ωB97M-V/SMD//B3LYP-D4 gives aqueous Si-N bond scission in Si(NHSiH3)2(NH2)-NH2 (a cluster representing silicon nitride) by HF in the presence of H3O⁺ (3 further explicit waters, etchant at 1 mol/L, its parts already together, an alternative to the lowest path found, associative path) (remark: this method missed its lab check; ωB97M-V's Si-N barriers are far below those from measured etch rates) a Gibbs energy of activation at 25 °C taken as the largest increase from the reactants or any preceding minimum of 39.9 kJ mol⁻¹. LC-ωPBE-D3(BJ)/SMD//B3LYP-D4 gives aqueous-phase Si–Si bond scission in the Si(SiH3)(OH)2-SiH3 cluster model of Si through acid hydrolysis by H3O⁺ (3 further explicit waters, etchant at 1 mol/L, an alternative to the lowest path found, associative path) (remark: this method missed its lab check; probably too high, as the hydronium must stay beside the bond) a Gibbs energy of activation at 25 °C taken as the largest increase from the reactants or any preceding minimum of 163.9 kJ mol⁻¹. PBE0-D3(BJ)/SMD//B3LYP-D4 gives aqueous-phase H3PO4 attack cleaving the Hf–N linkage of the Hf(OH)3-NHHf(OH)3 cluster representing an oxidized hafnium nitride surface (3 further explicit waters, etchant at 1 mol/L, a path on which the metal first binds the new group) (remark: this method missed its lab check; rough, as its top isn't a saddle; the metal has fewer neighbors than in many solids, so may react far more easily than its film; the metal may hold too few waters; ωB97M-V's barriers on metals are below measured ones; forms with a further bridge, which can be much lower, were left out) a Gibbs energy of activation at 25 °C taken as the largest increase from the reactants or any preceding minimum of 65.7 kJ mol⁻¹ and a log10 of the pseudo-first-order Eyring rate constant per bond in s⁻¹ at 25 °C and 1 mol/L etchant of 1.3. LC-ωPBE-D3(BJ)/SMD//B3LYP-D4 predicts that the aqueous cleavage of the Si-Ge bond of SiH3-GeH3 (a cluster model of SiGe) by OH⁻ (3 further explicit waters, etchant at 1 mol/L, associative path) (remark: this method missed its lab check; ωB97M-V's barriers for Ge and SiGe are far above those from measured etch rates) has a Gibbs energy of activation at 25 °C taken as the largest increase from the reactants or any preceding minimum of 58.7 kJ mol⁻¹ and a log10 of the pseudo-first-order Eyring rate constant per bond in s⁻¹ at 25 °C and 1 mol/L etchant of 2.5.